Crystal	Symmetry	System	Theory	Remark	Result
surface reaction CH3I_ads → CH3_ads + I_ads on single-crystal Ni(111)	-	-	harmonic transition-state theory on rev-vdW-DF2	this method missed its lab check on barriers	log10 of the forward rate constant in s⁻¹ (200 °C) 8.1; log10 of the forward rate constant in s⁻¹ (300 °C) 9.0; log10 of the forward rate constant in s⁻¹ (400 °C) 9.6; log10 of the backward rate constant in s⁻¹ (300 °C, per site at unit coverages) -3.3; log10 of the reaction probability per collision from the gas (300 °C) 0.0
a-InZnO (In:Zn = 2:1)	-	Zn atom (bonded to 4 O; 3.45 Å from the defect) at an O vacancy (charge +2; the missing O was bonded to 3 In; nearest metals In at 2.2 Å, In at 2.4 Å, In at 2.6 Å, In at 3.2 Å and Zn at 3.3 Å)	HSE06 on r2SCAN geometries	such values missed their lab check; a learned potential made the glass	quadrupole coupling C_Q of ⁶⁷Zn 27.4 MHz
Ni2Al3	P-3m1	W replacing Al, aluminum site, Wyckoff 1a	LAK + defect scattering theory	not checked against measurements	residual resistivity in the dilute limit (averaged over directions) 36.0 μΩ cm per at.%
amorphous Si3N4 with 4.3 NH2 and 4.3 NH per nm²	-	reaction N-H* + Hf(NMe2)4 → N-Hf(NMe2)3* + HNMe2 (Hf(NMe2)4 = tetrakis(dimethylamido)hafnium) at a full inhibitor layer of pivalic acid (bound by tBuCOOH + NH2* → C5H9O2* + NH3; 3.4 per nm²), 1.16 nm² cell	r2SCAN+rVV10	not checked against measurements; from a constrained structure, not a true saddle; its edge-sharing tetrahedra may be unusually reactive; one patch of a glass that a learned potential made; the slab has a lower form	transition-state energy (relative to the separated reactants) 8.52 eV; activation barrier (from the adsorbed state) 9.17 eV; shift of the transition-state energy by the inhibitor (inhibited less uninhibited surface, each at its best site) 9.43 eV
gas-phase reaction ZnMeI → ZnI + Me	-	-	PBE0-D3(BJ)	the same calculation in ωB97M-V missed its lab check	bond dissociation enthalpy at 298 K 289.7 kJ/mol; reaction entropy at 298 K and 1 bar 150 J/(mol K)
the gas-phase dissociative ionization e⁻ + ZnMe(NiPr2) → ZnMe + NiPr2⁺ (rearranged) + 2 e⁻	-	-	r2SCAN-D4//ωB97X-D3(BJ)	not checked against measurements	thermochemical threshold energy at 0 K 8.17 eV
bare Cu(111) surface	-	Si2Cl6 adsorbed, surface cell area 0.88 nm²	r2SCAN+rVV10	a lower, reacted state exists	molecular adsorption energy (negative if bound) -0.68 eV
O-site N dopant in amorphous InGaZnO (In/Ga/Zn = 3/1/2)	-	on O site, pre-defect bond distances to Ga/In/In = 1.80/2.07/2.24 Å	HISS	a learned potential made the glass; not checked against measurements, and a related check on crystals missed; one site in one model	transition level below conduction band (+1/-1) 0.66 eV; transition level above valence band (+1/-1) 2.46 eV
a-InGaZnO (In:Ga:Zn = 4:1:1)	-	In atom (neighbours O at 2.04, 2.12, 2.12 and 2.31 Å; H at 1.87 Å; nearest metal Zn at 3.19 Å; 1.87 Å from the defect) at an O vacancy holding one H (charge +1; as H on metal; the missing O was bonded to 3 In and 1 Zn; nearest metals In at 2.0 Å, In at 2.2 Å, Zn at 2.3 Å, In at 2.4 Å and Zn at 3.2 Å)	LAK on r2SCAN geometries	such values missed their lab check, which had only other elements; a learned potential made the glass	quadrupole coupling C_Q of ¹¹⁵In -142 MHz; field-gradient asymmetry η 0.58
gas-phase dissociation NHtBu → tBu + NH	-	parent molecule: tert-butylaminyl radical	r2SCAN-D4//ωB97X-D3(BJ)	not checked against measurements	bond dissociation energy at 0 K 3.11 eV
SnO2 (tetragonal, P42/mnm) with 1.04% H occupancy of the O site (5.7×10²⁰ cm⁻³)	-	neutral dopants in a periodic supercell, undoped r2SCAN lattice parameters, without SOC	TASK on r2SCAN geometries	the same calculation in HSE06 missed its lab check	calculated change in the band gap on doping (between the host-like band edges) 0.101 eV
InGaZnO4 with an amorphous structure	-	O atom (bonded to 1 In, 1 Ga and 1 Zn; 3.51 Å from the defect) at an O vacancy (charge 0; the missing O was bonded to 1 In and 3 Zn; nearest metals In at 1.5 Å, Zn at 2.0 Å, Zn at 2.1 Å, Zn at 2.2 Å and Ga at 3.9 Å)	DFT-r2SCAN	such values missed their lab check; a learned potential made the glass	quadrupole coupling C_Q of ¹⁷O 5.96 MHz; field-gradient asymmetry η 0.51
bare bixbyite In2O3(111)	-	C atom (in C5H7O2; bonded to 3 H and C; one of 2 alike) of reacted acetylacetone (enol) (split into C5H7O2 (on In) and H (on O)), coverage 0.56 per nm²	r2SCAN on r2SCAN+rVV10 geometries	other products may be lower	Bader charge of C (ground state) -0.11 e; Bader charge of C (with the core hole, counting its charge) -1.15 e; adsorbate's gain of Bader electrons with the core hole (which overstates the charge transfer) 0.15; range of the initial-state C 1s shifts over the like atoms (highest less lowest) 0.24 eV
the gas-phase dissociative ionization e⁻ + SnMe2(vinyl) → SnMe2 + C2H3⁺ + 2 e⁻	-	-	PBE0-D3(BJ)//ωB97X-D3(BJ)	not checked against measurements	thermochemical threshold energy at 0 K 10.73 eV
tetragonal (P42/nmc) phase of HfO2 doped with La on 6.25% of cation sites, with 1.56% of the O sites vacant for charge compensation	-	no applied stress, one SQS realization with cell contents Hf30La2O63	DFT-HSE06	not checked against measurements; the tetragonal cell is distorted, and is tetragonal only on average	mean optical permittivity 4.41
surface-adsorbed cyclo-CH(SiH3)CHCHCHCH on Si-terminated, (10-11)-oriented hexagonal MoSi2	-	-	rev-vdW-DF2	-	zero-point energy change on adsorption 0.03 eV; net Bader charge on the adsorbate -1.07 e; work function change on adsorption (one adsorbate per 1.07 nm²) -0.50 eV; highest harmonic wavenumber of the adsorbate 3106 cm-1
bare Co(0001) surface	-	reaction Ru(EtCp)2 → C14H17Ru* + H* (by C-H scission; Ru(EtCp)2 = bis(ethylcyclopentadienyl)ruthenium) at a full inhibitor layer of 3-hexyne (bound by hexyne → C6H9* + ½ H2; 3.4 per nm²), supercell area 1.47 nm², p_gas = 10 Pa	transition-state theory on r2SCAN+rVV10	not checked against measurements; a higher saddle may lie on the way; an unconfirmed saddle; assumes that the H is carried off; with estimated vibrations	log10 of the net rate per site in s⁻¹, ignoring competing reactions (150 °C) -17.6; log10 of the net rate per site in s⁻¹, ignoring competing reactions (250 °C) -14.5; log10 of the net rate per site in s⁻¹, ignoring competing reactions (350 °C) -12.4
Ta substituting for Zr in free-standing monolayer 1T-ZrSe2	-	-	DFT-HSE06	such values missed their lab check	transition level above valence band (+1/0) 0.83 eV; transition level below conduction band (+1/0) 0.38 eV; transition level relative to the vacuum level (+1/0) -5.35 eV
pristine Mo(110)	-	surface Mo atom (bonded to 10 Mo, and to 2 C and Ru of the adsorbate; level with the adsorbate-free surface's top heavy atom) beside reacted tricarbonyl(2,3-dimethylbutadiene)ruthenium (split into C8H10O2Ru (on Mo) and CO (on Mo)), coverage = 0.89/nm2	RPBE ΔSCF on r2SCAN+rVV10 geometries	its lab check passed, but had no case like this; other products may be lower	core-level Mo 3d5/2 binding energy (from the Fermi level, calibrated to one measured line) 227.77 eV; core-level Mo 3d5/2 binding-energy shift (relative to the substrate's own line) -0.12 eV
Ru(CH2CHCHCH2)(CO)3/N2O thermal ALD process for Ru on Ru(0001)	-	doses: 10 Pa for 2 s then 100 Pa for 10 s, with 5 s purges	a mean-field microkinetic model on rev-vdW-DF2 (worse than guessing on published processes)	this model missed its lab check; the precursor already loosens a ligand as it lands; the model has no sink for the precursor's carbon, so any that stays limits growth; rests on which adsorbates are assumed to crowd each other; the precursor may go on decomposing, so the real window may end far lower; the film may be impure	lowest temperature of the ALD window (scanned from 50 to 400 °C) 300 °C
gaseous MoPhF5⁻	-	doublet, anion of: pentafluoro(phenyl)molybdenum	ωB97X-D3(BJ)	-	Hirshfeld charge on the Mo atom 0.88 e; Hirshfeld charge on the phenyl ligand -0.41 e; least positive Hirshfeld charge on one F atom -0.36 e; most positive Hirshfeld charge on one F atom -0.25 e; Hirshfeld spin population on the Mo atom 0.81; Hirshfeld spin population on the phenyl ligand 0.02
4H-SiC	-	B-H pair (B_C–H_i), 4H polytype, charge -1, spin 1/2, on the quasi-cubic site of C, about Cs symmetry, nucleus: H with 1 B at 1.31 Å and 2 Si at 1.68 to 1.70 Å, part of the defect and with the most spin	DFT-HSE06	this charge is never the stable one	isotropic ¹H hyperfine coupling a 164 MHz; axial ¹H hyperfine coupling b (A∥ = a + 2b) 6.87 MHz; net spin on the atom (in its Voronoi cell) 0.159 electrons; net s spin on the atom (in its PAW sphere) 0.041 electrons; net p spin on the atom (in its PAW sphere) 0.004 electrons
CuAl2	I4/mcm	Ti replacing Al	DFT-r2SCAN	-	Bader charge of Ti 1.11 e; magnetic moment of Ti 0.28 μB; relaxation volume 0.7 Å³; shortest Ti-Cu distance 2.66 Å; shortest Ti-Al distance 2.69 Å
wurtzite-structure GaN containing 25 at.% magnesium and 8.33 at.% tungsten relative to total cations	-	no applied stress, one SQS realization with cell contents Ga32Mg12W4N48	r2SCAN+rVV10	-	effective coordination number of N 3.7; mean bond length of N 1.958 Å